First-principles data

According to HSE06, lanthanum metaborate [C2/c] has a total (electronic + ionic) dielectric constant of 8.9.
According to r2SCAN, Ag2InGaTe2Se2 [C2] has a largest principal effective mass of holes of 0.82 m0, an energy separation between the highest and second-highest valence bands at the VBM k-point of 0.03 eV, a closest approach in energy of the top valence band to the next lower band around the VBM of 0.02 eV and an energy separation between the VBM and the opposite-spin valence band edge of 0.00 eV.
At the r2SCAN level, TiTa5C3 [C2/m] shows a mass per unit volume of 13.18 g cm⁻³, an energy relative to competing phases of 115 meV per atom, a cohesive energy per atom of 8.07 eV atom⁻¹ and a Fermi-level density of states of 0.42 per eV per atom.
According to a fit to the RPA's screening (on r²SCAN's bands), LiNbO3-type zinc metastannate [R3c] has a range-separation parameter μ of 1.46 Å⁻¹.
According to r2SCAN, Ta2CN [P4/mmm] has a volume of 10.9 A^3/atom.
At the r²SCAN+rVV10 level, the (001) surface of raspite (PbWO4) [P21/c] shows a surface formation energy of 0.37 J m-2.
According to r²SCAN+U, LiScCr2O8 [C2/m] has a K0 of 44 GPa.
According to r2SCAN, Ba2PtCu [R3m] has a magnetic moment of 0.00 μ_B/atom.
According to r2SCAN, Mg15Hf48InN16 [Fmm2] has a mass per unit volume of 10.84 g cm⁻³, an energy relative to competing phases of 93 meV per atom, a cohesive energy per atom of 5.88 eV atom⁻¹ and a Fermi-level density of states of 0.54 per eV per atom.
According to HSE06+D3, wurtzite mercury selenide [P6_3mc] has a calculated energy band gap of 0.00 eV. In experiments on HgSe (F-43m), the band gap is 0.0 eV (zero-gap material).
At the PBEsol level, La2Cu2In [P4/mbm] shows a calculated energy band gap of 0.00 eV.
At the r2SCAN level, Sc8As3Se4 [C2/m] shows a mass per unit volume of 4.71 g cm⁻³, an energy relative to competing phases of 48 meV per atom, a cohesive energy per atom of 5.00 eV atom⁻¹ and a Fermi-level density of states of 0.46 per eV per atom.
According to r2SCAN, Zr2MoN2 [P4/nmm] has an energy relative to competing phases of 2 meV per atom and a Fermi-level density of states of 0.22 per eV per atom.
According to r²SCAN+rVV10, Ca2CuO2Br2 [I4/mmm] has a magnetic moment of 0.00 μ_B/atom.
According to r2SCAN, the (001) surface of scandium monogermanide [Fm-3m] has a WF of 4.71 eV.
According to HSE06, stannite Cu2HgGeTe4 has a volume of 28.8 A^3/atom.
At the r2SCAN level, VFe3Si2 [P-3m1] shows a K0 of 239 GPa.
According to r2SCAN, the (001) surface of CaRh3Si2 [Imma] has a surface formation energy of 1.92 J m-2.
At the band alignment (HSE06, as a correction to r²SCAN+rVV10) level, the (100) surface of LiHgAsO4 [Pnma] (against: GaAs) shows a HSE06 CBO vs. GaAs at the lowest-energy facet of -1.05 eV, a HSE06 valence band offset (hole barrier) from GaAs at the most stable surface of 2.09 eV and a barrier height min(Φe, Φh) from GaAs at the HSE06 level of -1.05 eV.
At the r²SCAN+rVV10 level, Sc6GaS4 [Cmcm] shows a volume of 18.7 A^3/atom.
According to r2SCAN, BaRh2Si2 [P2_1/c] has a volume of 20.4 A^3/atom.
According to r²SCAN+D4, the (010) surface of AuGeTe [Pmn2_1] has a surface formation energy of 0.16 J m-2.
According to r2SCAN, the (10-11) surface of Lu2Ni3Si [P6_3/mmc] (no spin) has a surface formation energy of 1.82 J m-2.
According to r²SCAN+rVV10, RbTlZrSe3 [P21/m] has a K0 of 28 GPa.